Crystal, Symmetry, Case, Theory, Result
half-Heusler TiIrAs, -, free carriers (electrons), HSE06+SOC, peak τ-scaled power factor σS²/τ at 300 K 25 ×10¹⁰ W/(m K² s); peak τ-scaled power factor σS²/τ at 600 K 74 ×10¹⁰ W/(m K² s); peak τ-scaled power factor σS²/τ at 900 K 110 ×10¹⁰ W/(m K² s)
Ni3Ga7, Im-3m, holes, HSE06+SOC, peak τ-scaled power factor σS²/τ at 300 K 0.096 ×10¹⁰ W/(m K² s)